First-principles data

compound; symmetry; case; method; remark; result
Zn-on-Hf substitutional defect near the amorphous HfO2/amorphous InGaZn4O7 heterointerface; -; 8-coordinated site (all O) in amorphous HfO2, 1.9 Å away from interface 2; HISS; "one site in one model; includes a wider rearrangement of the stack; involves a charge at which the stack's own anions bond to each other; not converged with the cell's size; a charge may be bound only by the small cell; the same calculation in HSE06 missed its lab check"; Hubbard U of the defect level, U_eff, with q = -1 as the middle charge state -1.65 eV
Na-doped ZnSe (F-43m, 6.25% of Zn sites substituted, 1.4×10²¹ cm⁻³); -; periodically repeated neutral dopants, lattice constants fixed at the undoped r2SCAN values, no SOC; TASK on r2SCAN geometries; not checked against measurements; "valence band maximum relative to the Fermi level 0.187 eV; height of the conduction-band minimum (CBM) above the Fermi energy 3.117 eV"
carbon diffusion from below toward the θ-CuAl2(001) surface with Al termination; -; 1.4 C atoms/nm², from the most stable subsurface site within 2.15 Å of the surface to the most stable surface site; BEEF-vdW on rescaled rev-vdW-DF2 geometries; "not checked against measurements; a lower minimum on the inner side makes the barrier from there higher; the highest saddle may be that of a move along the surface; not the effective barrier, as the route passes a lower minimum that would trap the atom"; energy of the saddle point relative to the starting site, without zero-point energy 0.67 eV
4H-SiC; P63mc; Fe on Si's site, 4H polytype, hexagonal (h) Si site, charge +2, 2 unpaired electrons, no free-carrier scattering, 1e20 defects/cm³, averaged over directions; PBEsol (partly with r2SCAN force constants) + T-matrix and Boltzmann transport; "the same calculation in r2SCAN missed its lab check on dopants that give free carriers; the defect's scattering is probably a little low; leaves out scattering by the defect's spin or reorientation; from a small supercell, whose images affect the defect strongly; sensitive to a small gap between the defect's levels"; "phonon thermal conductivity at 300 K with mean free paths limited to 20 nm by boundary scattering 23.8 W/mK; phonon thermal conductivity at 300 K with mean free paths limited to 100 nm by boundary scattering 50.8 W/mK; phonon thermal conductivity at 300 K with mean free paths limited to 1000 nm by boundary scattering 104 W/mK"
restructured form of amorphous SiO2 with F; -; one impact of a neutral 15 eV Ar atom, incident along the normal, aimed at a point 0.1 Å from the highest atom, which is F, on a line that passes 0.10 Å from F 0.8 Å above the top and 1.02 Å from Si 0.4 Å below the top, slab at 0 K, depths below the host's highest atom, negative above it; r2SCAN molecular dynamics; "one trajectory, not a mean; a learned potential made the glass"; "distance from the impinging particle to its closest neighbor after 1.3 fs of simulation time 3.24 Å; distance from the impinging particle to its closest neighbor after 8.9 fs of simulation time 2.59 Å; distance from the impinging particle to its closest neighbor after 16.7 fs of simulation time 1.97 Å; distance from the impinging particle to its closest neighbor after 24 fs of simulation time 1.68 Å; distance from the impinging particle to its closest neighbor after 28.1 fs of simulation time 1.75 Å; distance from the impinging particle to its closest neighbor after 69.5 fs of simulation time 3.09 Å"
β-Si3N4(0001) (6.0 OH/nm², 6.0 NH/nm²) after uptake of 4.0 HF/nm²; -; 1.50 nm² supercell; RPBE//r2SCAN+rVV10; "a rebuilt layer, which a real surface needn't reach; the starting surface has a lower form"; vacuum-level shift ΔE_vac from the unmodified surface, with the slab-interior potential as reference -0.76 eV
F on N's site with added H near the interface of Si3N4 on the polar faces of GaN; -; 6.1 Å from the Si3N4/Ga-face GaN(0001) interface (interface 1), on the GaN side; hybrid DFT (HSE06); "one site in one model; not checked against measurements"; "binding energy with respect to atomic H (positive = exothermic binding), q = +2 → +2 0.57 eV; binding energy with respect to atomic H (positive = exothermic binding), q = +1 → +1 2.61 eV; energy cost of removing the bound H as a free atom with the Fermi energy at the valence band edge Ev of GaN 3.09 eV; Eb vs. free H atom (EF = Ev + Eg/2 in GaN, > 0 if bound) 1.48 eV; hydrogen binding energy referenced to the isolated atom in the n-type limit (Fermi energy at the CBM of GaN, positive if favorable) 1.72 eV"
gas-phase dissociative ionization e⁻ + Cr(CO)4(SMe2) → Cr(CO)3(SMe2) + CO⁺ + 2 e⁻; -; -; PBE0-D3(BJ)//ωB97X-D3(BJ); not checked against measurements; reaction threshold energy from thermochemistry at 0 K 15.84 eV
clean Si0.75Ge0.25(001)-(2×1) surface; -; band of the symmetric Si-H stretch of SiH3 bonded to Si (one mode per cell) at the reacting site after the step SiH4(g) → SiH3* + H* (at the two atoms of one dimer (bare Si and bare Si)), 2.4 nm² surface cell; r2SCAN+rVV10; "not checked against measurements; the product may have lower forms"; out-of-plane IR intensity per cell 4.9 km/mol
Ga-vacancy defect near the interface of a pseudomorphically strained Al0.25Ga0.75N epilayer on GaN(0001); -; 3.5 Å inside Al0.25Ga0.75N, measured from interface 2 with the N-polar (000-1) face of GaN, bonded to 4 N; HISS; "one site in one model; shallow levels aren't counted; the defect moves or rebonds away from this site; includes a wider rearrangement of the stack; a broken-symmetry spin state"; "thermodynamically stable charge state for EF at the GaN valence band maximum 4 e; thermodynamically stable charge state at EF = E_CBM in GaN -3 e"
the aqueous oxidation of the Ge-Ge bond of Ge(GeH3)(SiH3)(OH)-GeH3 (a cluster model of SiGe) by peracetic acid; -; 3 further explicit waters, etchant at 1 mol/L, one-step oxidation; ωB97M-V/SMD//B3LYP-D4; "this method missed its lab check; ωB97M-V's barriers for Ge and SiGe are far above those from measured etch rates"; "Gibbs free energy of activation ΔG‡ at 25 °C for the greatest climb from the reactants or any previously reached minimum 119.6 kJ/mol; log10 of the reaction rate per bond in 1/s from the Eyring equation at 25 °C with 1 M etchant -8.2; base-10 logarithm of the second-order rate constant per bond in L/(mol·s) from the Eyring equation at 25 °C and infinite dilution -8.2"
Cl-covered Ge(001)-2×1; -; "reaction P(SiH3)3(g) + Cl* → P(SiH3)2* + SiH3Cl(g) (exchange with a surface group; the two bonds swap partners) at a surface Ge atom, 2.56 nm² cell"; ωB97M-V//r2SCAN+rVV10; not checked against measurements; "activation energy from the adsorbed state 0.57 eV; transition-state energy relative to the separated reactants 0.06 eV; reverse activation barrier measured from the adsorbed final state 0.84 eV"